Computed values

crystal; functional; remark; result
AlSb/InSb heterojunction (substrate: In₀.₅Al₀.₅Sb(001)); HSE06 with spin–orbit coupling; -; "CBO (InSb − AlSb) -0.616 eV; VBO (AlSb − InSb) -0.452 eV; calculated bandgap of AlSb 1.18 eV; calculated bandgap of InSb 0.115 eV"
Ga0.8125Al0.1875N/GaN heterojunction (substrate: Ga0.8125Al0.1875N(0001)); HSE06 with spin–orbit coupling; -; "CBO (GaN − Ga0.8125Al0.1875N) -0.202 eV; calculated bandgap of Ga0.8125Al0.1875N 3.60 eV; calculated bandgap of GaN 3.25 eV"
Al₀.₈₁₂₅In₀.₁₈₇₅N/AlN heterojunction (substrate: GaN(0001)); HSE06 with spin–orbit coupling; -; "CBO (AlN − Al0.8125In0.1875N) 1.09 eV; calculated bandgap of Al0.8125In0.1875N 3.67 eV; calculated bandgap of AlN 5.08 eV"
ZnSe0.6875Te0.3125/In0.625Al0.1875Ga0.1875P on Zn0.5Mg0.5Se(110); HSE06 with spin–orbit coupling; this method failed a lab check: barrier for electrons; CBO (In₀.₆₂₅Al₀.₁₈₇₅Ga₀.₁₈₇₅P − ZnSe₀.₆₈₇₅Te₀.₃₁₂₅) -0.0808 eV